Simulation summary

PBE0 predicts that InAl2As3 (P3m1, No. 156) has a calculated width of the largest electronic gap close to E_F of 2.556 eV and a calculated energy separation between the highest filled and lowest empty states of 2.556 eV.
Experiment gives unstrained NbCrN (Z-phase, P4/nmm) a = 3.037, c = 7.391 Å. GGA-PBE gives NbCrN (P4/nmm, No. 129) ((001) biaxial strain, ε_∥ = -1.2%) a cell length a of 2.986 Å and a c lattice constant of 7.414 Å.